Crystal; Space group; Theory; Mean bond length between the La site and its 8 nearest neighbours [Å]
LaNbO4; P2/c; GGA-PBE; 2.519